Simulation summary

Task: estimate the DFT-LDA result for the (100) surface of Ga2Sn2Bi (P4/mbm) (12.8 Å film) (remark: doubtful: it includes the strain energy of another functional's geometry).
Answer: surface energy 0.5 J m⁻²

Task: estimate the r2SCAN meta-GGA result for TaW8 (I4/mmm).
Answer: DOS near EF (about ±0.4 eV) 0.356 states/eV per atom

Task: estimate the DFT-LDA result for a (100) slab of Sn₂ZnBeAs₄ (I4̄, no. 82) (14.3 Å slab).
Answer: calculated min. direct gap 0.926 eV

Q: What does MGGAC give for a neutral vacancy on the calcium sublattice (VCa) in AgPt₃Ca₂Ge₄ (P4̄m2, no. 115) (30-atom simulation cell)?
A: The DOS near EF (about ±0.4 eV) is 0.421 states/eV per atom.

Task: estimate the DFT-LDA result for a (100) slab of Al₃GaInP₅ (Imm2, no. 44) (7.8 Å slab).
Answer: electron affinity 4.5 eV

Task: estimate the r2SCAN meta-GGA result for Zr3Ta2Ti3Si8 (Pm).
Answer: cell parameter a 5.127 angstrom, length of lattice vector b 3.683 angstrom and lattice constant c 13.44 angstrom

Q: What does HSE06 hybrid DFT give for GaAuLa₆ (C2/m, no. 12)?
A: The DOS near EF (about ±0.4 eV) is 0.774 states/eV per atom.

Q: What does BEEF-vdW give for the (11-20) surface of AlBNP (P3m1) (6.3 Å film)?
A: The ionization potential is 5.6 eV.

Task: estimate the r2SCAN+D3(BJ) result for a 2D sheet of Sn₃S₂Se₄ (C2/m, no. 12) (2 monolayers).
Answer: electron affinity 5.2 eV

Q: What does r2SCAN meta-GGA give for a (110) slab of Ag₂BaSb₂ (P4/nmm, no. 129) (4.8 Å slab)?
A: The DOS near EF (about ±0.2 eV) is 0.414 states/eV per atom.

Q: What does r2SCAN+D3(BJ)-ATM give for a substitutional iridium impurity at the niobium site (IrNb) in monoclinic NbInO₄ (on 1 of 4 sublattice sites)?
A: The substitutional energy is 8.3 eV.

Q: What does PET-OMat-S (machine-learned potential) give for Ti₃Se₄STe (Cm, no. 8) (remark: doubtful: it includes the strain energy of another functional's geometry)?
A: The formation energy referenced to the P31m phases of Ti₃S₅Te and Ti₃Se₅Te is -2.046 meV per atom.

Q: What does DFT (PBEsol) give for a neutral carbon-on-silicon antisite defect (CSi) in Cr₂CeCSi₂ (P4/mmm, no. 123) (24-atom supercell, elemental reference states)?
A: The E_f is 2.2 eV.

Q: What does r2SCAN meta-GGA give for Ca substituting for Ta in AlB2-type TaB2 (P6/mmm) (1 in 24)?
A: The cell parameter a is 3.092 angstrom, the lattice constant c is 3.323 angstrom, the ⟨dNN⟩ (dopant site, 12-fold coordination) is 2.461 angstrom and the volume change per atom is 0.656 %.

Task: estimate the r2SCAN meta-GGA result for Y₂Cu₂GeSn (P3m1, no. 156).
Answer: cell parameter a 4.384 angstrom and lattice constant c 7.269 angstrom

Task: estimate the r2SCAN+D3(BJ) result for a sheet of tolbachite (CuCl2) (C2/m) (2 layers).
Answer: electron affinity 6.4 eV